Calculated properties

r2SCAN+rVV10 predicts that a vacuum-separated Hf<sub>0.5</sub>Zr<sub>0.5</sub>O<sub>2</sub> (211) slab containing 3 cation planes and constructed from the antipolar orthorhombic structure (space group Pbca) (hkl relative to a 10.0 Å × 5.2 Å × 5.1 Å cell, alternating Hf and Zr cation planes, unpassivated) (remark: not checked against measurements) has an effective coordination number in cation layer 1 (counted from the surface, mean of both faces) of 5.7 and an effective coordination number in cation layer 2 (counted from the surface, mean of both faces) of 6.8.
r2SCAN+rVV10 predicts that an unsupported 8-cation-layer HfO<sub>2</sub> (112) slab cleaved from the tetragonal P42/nmc phase (Miller indices referred to a 3.6 × 3.6 × 5.2 Å cell, 1 HCl adsorbed per 36 Å² surface cell on each side) (remark: not checked against measurements; it may have no barrier to the lower form; only metastable) has an effective coordination number in cation layer 1 (counted from the surface, mean of both faces) of 5.6, an effective coordination number in cation layer 2 (counted from the surface, mean of both faces) of 6.1, an effective coordination number in cation layer 3 (counted from the surface, mean of both faces) of 7.1 and an effective coordination number in cation layer 4 (counted from the surface, mean of both faces) of 6.5.